Simulation summary

Q: What does DFT-r2SCAN give for Ta11W in Cmmm, no. 65?
A: The lightness (L*) is 70, the CIELAB red-green coordinate a* is 6, the CIE 1976 b* coordinate is -3 and the colour coordinate C* (CIELAB) is 7.

Q: What does r2SCAN+rVV10 shifted to the HSE06 gap give for NH4AlBr4 in I41/a?
A: The static index of refraction (electronic only) is 1.72, the optical permittivity ε_opt is 2.95, the refractive index n (λ = 589 nm) is 1.74, the birefringence Δn at long wavelengths is 0.022, the Δn at 589 nm is 0.024 and the Abbe number Vd is 38.